Calculated properties

Task: estimate the DFT-PBEsol result for FeNaO$_3$ (space group R$\bar{3}$).
Answer: mean atomic volume 11.0 Å³ per atom

Q: What does SCAN give for Pb$_8$S$_3$Se$_4$Te (space group P4/mmm)?
A: The mean atomic volume is 28.7 Å³ per atom.

Task: estimate the DFT-r2SCAN result for Pb2CdTe3 (space group I4/mmm).
Answer: mean atomic volume 32.8 Å³ per atom

Q: What does DFT-PBEsol give for HfNi$_3$PdSb$_4$Ti$_2$ (space group Pm)?
A: The mean atomic volume is 18.1 Å³ per atom.